Calculated properties

## D024 HfPd$_{3}$
DFT-PBEsol results
density of states within about 0.4 eV of the Fermi level: 0.149 states/eV per atom

## Zr$_{2}$CN (space group Pmmm), S incorporated on the N sublattice, +3% (100) biaxial strain ({110} of the parent cubic lattice), 1 out of 8 replaced
DFT (LDA) results
density of states within about 0.4 eV of the Fermi level: 0.267 states/eV per atom

## V$_{2}$MoRu (space group Fm-3m)
DFT-PBEsol results
density of states within about 0.4 eV of the Fermi level: 0.629 states/eV per atom

## V2MnFe (space group P4/mmm)
DFT-r2SCAN results
remark: doubtful
density of states within about 0.4 eV of the Fermi level: 0.734 states/eV per atom
spin polarisation near the Fermi level: 24.73 %
largest spin moment on one atom: 1.765 μB

## cobalt aluminide (space group P6$_{3}$/mmc), In incorporated on the Al sublattice, dopant: In, 12.5%
DFT-PBEsol results
density of states within about 0.4 eV of the Fermi level: 0.877 states/eV per atom
spin polarisation near the Fermi level: -30.78 %
net spin moment of the cell: 4.878 μB
largest spin moment on one atom: 0.652 μB

## In$_{8}$N$_{7}$As (space group Cm)
DFT-r2SCAN results
density of states within about 0.4 eV of the Fermi level: 0.052 states/eV per atom

## Mg$_{4}$CoO$_{5}$ (space group R-3m)
DFT (LDA) results
density of states within about 0.4 eV of the Fermi level: 0.233 states/eV per atom
spin polarisation near the Fermi level: -99.65 %
largest spin moment on one atom: 2.495 μB

## VSi$_{5}$C$_{6}$ (space group P-4m2), Sb incorporated on the Si sublattice (site 3 of 3), dopant: Sb, 20%
DFT-PBE results
density of states within about 0.4 eV of the Fermi level: 0.349 states/eV per atom